Simulation summary

| Crystal | System | Functional | Remark | Result |
|---|---|---|---|---|
| Mo(OH)Cl$_{4}$* + H* → MoCl$_{4}$* + H$_{2}$O* on Si-terminated Mo$_{3}$Si(110) | - | optB88-vdW//rev-vdW-DF2 | this method puts whole depositions too far uphill | reaction energy (each species adsorbed separately) 0.09 eV |
| CH$_{2}$C(C)O(ads) → CHC(C)O(ads) + H(ads) on the Mo(111) surface | - | optB88-vdW//rev-vdW-DF2 | not checked against measurements | reaction energy (each species adsorbed separately) 0.00 eV |
| the reaction SiHCH3* → CH3* + SiH* on Si-terminated C54-TiSi2(111) | - | rev-vdW-DF2 | not checked against measurements | reaction energy (each species adsorbed separately) 0.29 eV |
| clean Pt(111) surface | reaction MoO2Cl2 → MoO2Cl* + Cl* at a full inhibitor layer of ethanol (bound by EtOH → C2H5O* + ½ H2; 4.2 per nm²), less one molecule per cell,, supercell area of 1.67 nm² | rev-vdW-DF2//r²SCAN+rVV10 | not checked against measurements | reaction energy (from the separated reactants to the adsorbed products) -0.81 eV |
| dissociation of adsorbed CH$_{3}$CNCH$_{3}$ into adsorbed CH$_{3}$CNCH$_{2}$ and H on the Ni/Si-terminated NiSi(111) surface | - | rev-vdW-DF2 | not checked against measurements | reaction energy (each species adsorbed separately) 0.07 eV |
| Cl atom transfer from adsorbed Al(CH$_{3}$)BrCl to the Al-terminated Al$_{3}$Ti(110) surface, leaving Al(CH$_{3}$)Br* | - | RPBE//rev-vdW-DF2 | this method puts whole depositions too far uphill | reaction energy (each species adsorbed separately) 0.13 eV |
| otherwise H-covered Si(001)-2×1 with rebonded SB steps | reaction Cl* + H* → HCl(g) (recombinative desorption) at the two atoms of the upper terrace's last dimer (Si-Cl and Si-H), 4.73 nm² cell | rev-vdW-DF2//r²SCAN+rVV10 | not checked against measurements; a bare dimer is flat rather than buckled in some state | reaction energy (to the separated products) 2.74 eV; reaction energy (to the adsorbed products, before desorption) 2.46 eV; desorption energy of the gaseous product 0.28 eV |
| otherwise H-covered Si(001)-2×1, with its top three layers of Ge | reaction Cl* + H* → HCl(g) (recombinative desorption) with one atom from each of two neighbouring top atoms that aren't dimerised (GeH-Cl and GeH-H), surface supercell of 2.36 nm² | HSE06-D3(BJ)//r²SCAN+rVV10 | not checked against measurements | reaction energy (to the separated products) 0.52 eV; reaction energy (to the adsorbed products, before desorption) 0.33 eV; desorption energy of the gaseous product 0.19 eV |
| reaction Ti(CH3CH(CH3)O)4* → Ti(CH3CH(CH3)O)3(CH3C(CH3)O)* + H* on Al-terminated γ-TiAl(110) | - | rev-vdW-DF2 | this method puts whole depositions too far uphill | reaction energy (each species adsorbed separately) 0.24 eV |
| splitting of the adsorbed acetylacetonate complex RuO(acac) into surface-bound Ru(acac) and O species on Ru(10$\bar{1}$1) | acac: acetylacetonate | optB88-vdW//rev-vdW-DF2 | this method puts whole depositions too far uphill; close to its periodic image, so may depend on the cell's size | reaction energy (each species adsorbed separately) -0.25 eV |
| amorphous SiO2 with 4.1 OH per nm² | reaction O-H* + Ru(acac)3 → O-Ru(acac)2* + Hacac (Ru(acac)3 = tris(acetylacetonato)ruthenium) at a full inhibitor layer of (dimethylamino)trimethylsilane (bound by SiMe3(NMe2) + H* → SiC3H9* + C2H7N; 2.8 per nm²), less one molecule per cell,, 1.45 nm² cell | HSE06-D3(BJ)//r²SCAN+rVV10 | not checked against measurements; one patch of a glass that a learned potential made; the slab has a lower form | reaction energy (from the separated reactants to the adsorbed products) 0.16 eV; reaction energy (from the separated reactants to the separated products) 0.40 eV |
| surface reaction cyclo[CCHCH$_{2}$CHCHCHCHCH](ads) → cyclo[CCCH$_{2}$CHCHCHCHCH](ads) + H(ads) on IrSi(011) (Si termination, b < a < c setting) | - | optB88-vdW//rev-vdW-DF2 | not checked against measurements | reaction energy (each species adsorbed separately) -0.03 eV |